PbBi2Te2Se2 in P2/m, monoclinic, +1.5% uniaxial strain along [100] | HSE06 hybrid DFT | calculated direct band gap: 0.864 eV
Ni6In2SnSb in P-6m2, hexagonal | r2SCAN meta-GGA | unit-cell edge length a: 4.157 Å | c lattice constant: 10.30 Å | density ρ: 8.862 g/cm3 | mean nearest-neighbour (NN) spacing: 2.480 Å
WTaMoRu5 in Cm, monoclinic | r2SCAN meta-GGA | mean atomic volume: 14.6 Å^3/atom
Cs2InH5 in P4/mmm, +2% uniaxial strain along [110] | DFT (PBEsol) | calculated direct band gap: 1.953 eV
Cr2NiB2 in Immm | HSE06 hybrid DFT (remark: doubtful: it includes the strain energy of another functional's geometry) | formation energy per atom: 0.07 eV/atom
PbZn3SSe3 in P3m1 | HSE06 hybrid DFT | calculated direct band gap: 2.198 eV | directionally averaged hole effective mass (harmonic mean): 0.491 m0
Cu4Ag2Al9 in C2/m, monoclinic | EAM (force field) | lowest Γ-point phonon frequency excluding acoustic modes (imaginary reported as negative): 77.58 cm-1
BaIrGeO6 in P312, trigonal, +2% biaxial strain in the (0001) plane, other dimensions held | DFT (PBEsol) | net magnetic moment μ: 0.21 μ_B/atom